An In atom (bonded to 6 O; 3.99 Å from the defect) at an O vacancy holding one H (charge +1; as H on metal; the missing O was bonded to 2 In, 1 Ga and 1 Zn; nearest metals In at 2.0 Å, In at 2.2 Å, Zn at 2.5 Å, Ga at 2.8 Å and Zn at 3.6 Å) in amorphous In-Ga-Zn oxide (In:Ga:Zn = 5:1:3) was studied in r2SCAN (remark: such values missed their lab check, which had only other elements; a learned potential made the glass; the structure isn't a minimum in HSE06), where its ¹¹⁵In quadrupolar coupling constant C_Q equals -174 MHz and its asymmetry parameter η of the electric field gradient tensor equals 0.89.